First-principles data

When orthorhombic perovskite CoGdO3 is calculated with r2SCAN+U, the formation energy is -2.53 eV per atom.
We ran DFT (r2SCAN) on hexagonal Au2In3La3 (space group P-62m, No. 189) and found that its volume is 27.8 Å³ per atom.
We ran r2SCAN+U shifted to the HSE06 gap on K2NaCrO4 (space group I-4) and found that its refractive index at 589 nm (across c) is 1.76 and its refractive index at 589 nm (along c) is 1.75.
We ran DFT (r2SCAN) on triclinic CuK6O8Si2 (space group P-1, No. 2) and found that its magnetic moment is 0.00 μB per atom.
When monoclinic H3I3N2 (space group P21/m, No. 11) is calculated with r2SCAN+rVV10, the mean Bader basin volume (N) is 14.0 Å³, the mean Bader basin volume (H) is 4.2 Å³ and the mean Bader basin volume (I) is 40.6 Å³.
When monoclinic BaCaNi (space group C2/m, No. 12) is calculated with r2SCAN+rVV10, the electrons per atom (filled shells, Ba 5p) is 6.0, the band centre from the Fermi level (filled shells, Ba 5p) is -14.09 eV, the electrons per atom (filled shells, Ni 3d) is 9.1 and the band centre from the Fermi level (filled shells, Ni 3d) is -1.60 eV.
We ran DFT (r2SCAN) on trigonal Ba3H12Ir2 (space group P-3m1, No. 164) and found that its mean Bader basin volume (Ba) is 26.9 Å³, its mean Bader basin volume (Ir) is 20.3 Å³ and its mean Bader basin volume (H) is 9.2 Å³.
When orthorhombic Cu2NiPd (space group Pmmn, No. 59) is calculated with DFT (r2SCAN), the theoretical band gap is 0.00 eV.
When Cs3CaGe2Cl9 (space group P-3m1) is calculated with r2SCAN+rVV10, the quadrupole coupling size (Ge) is 0.525 MHz and the highest NQR line (Ge) is 0.087 MHz.
When triclinic FeO3Ti (space group P1, No. 1) is calculated with r2SCAN+U, the elastic constant (C45) is 1.2 GPa, the elastic constant (C46) is 6.2 GPa and the elastic constant (C56) is -0.2 GPa.
When rhombohedral Br6K2RbU (space group R3, No. 146) is calculated with r2SCAN+U shifted to the HSE06 gap, the onset of direct absorption at 1 per μm is 3.15 eV, the theoretical onset above band gap is 0.05 eV, the onset of direct absorption at 10 per μm is 3.41 eV, the direct absorption at 589 nm is 0.00 per μm and the efficiency of an ideal solar cell 0.5 μm thick by direct absorption is 1.8 %.
We ran DFT (r2SCAN) on orthorhombic Cu2O3 (space group Fdd2, No. 43) and found that its gap slope with pressure is -5.4 meV/GPa, its theoretical gap slope with log volume is 0.54 eV, its theoretical least direct gap slope with log volume is 0.59 eV and its hydrostatic bulk modulus is 100 GPa.
We ran DFT (r2SCAN) on orthorhombic Ge3HoNi5 (space group Pnma, No. 62) and found that its states at the Fermi level is 0.45 per eV per atom.
We ran r2SCAN+rVV10 on orthorhombic AsS3Sc (space group Pnma, No. 62) and found that its mean Bader charge (Sc) is 1.85 e, its mean Bader charge (As) is 0.91 e and its mean Bader charge (S) is -0.92 e.
We ran r2SCAN+rVV10 on LiTl3Br4 (space group Pmn21) and found that its energy above hull is 95 meV/atom, its cohesive energy is 2.88 eV/atom, its density is 5.51 g/cm³ and its formation energy with spin-orbit coupling is -0.994 eV/atom.
When Na2Cm2Ti3O10 (space group I4/mmm) is calculated with hybrid DFT (HSE06), the theoretical least direct gap is 3.53 eV and the theoretical band gap with spin-orbit coupling is 3.31 eV.
We ran DFT (r2SCAN) on KNaBa2(BO3)2 (space group C2/m) and found that its field gradient Vzz (K) is -2.96 ×10²¹ V/m², its field gradient's asymmetry (K) is 0.20, its quadrupole coupling size (K) is 4.31 MHz, its highest NQR line (K) is 2.17 MHz, its field gradient Vzz (Na) is 1.87 ×10²¹ V/m² and its field gradient's asymmetry (Na) is 0.15.
We ran DFT (r2SCAN) on Sc2NiAl (space group P4/mmm) and found that its mean interband ε2 from 800 to 2500 nm is 30.
When rhombohedral AsO3Tl (space group R-3, No. 148) is calculated with r2SCAN+rVV10, the electron density of states mass is 3.3 m_e, the effective density of conduction states at 300 K is 1.5e+20 per cm³, the distance to the next conduction band is 1.14 eV, the hole mass is 0.52 m_e, the hole density of states mass is 0.60 m_e and the effective density of valence states at 300 K is 1.2e+19 per cm³.
We ran DFT (r2SCAN) on monoclinic Al3Ba2Cu2 (space group C2/m, No. 12) and found that its mean Bader basin volume (Ba) is 28.9 Å³, its mean Bader basin volume (Cu) is 24.2 Å³ and its mean Bader basin volume (Al) is 19.2 Å³.
We ran DFT (r2SCAN) on rhombohedral F6GeRa (space group R-3, No. 148) and found that its energy above hull is 0.0 meV/atom, its cohesive energy is 4.68 eV/atom, its density is 5.94 g/cm³ and its formation energy with spin-orbit coupling is -3.348 eV/atom.
We ran r2SCAN+rVV10 on trigonal Bi6Pd2Pt (space group P-31m, No. 162) and found that its resistivity times mean free path along worst axis is 18.3 ×10⁻¹⁶ Ω m².
When orthorhombic Au6Cu5Ge (space group Cmmm, No. 65) is calculated with DFT (r2SCAN), the states at Fermi level with spin-orbit coupling is 0.32 per eV per atom.
We ran DFT (r2SCAN) on monoclinic CCl2EuN2Sr (space group Cm, No. 8) and found that its theoretical band gap is 1.30 eV.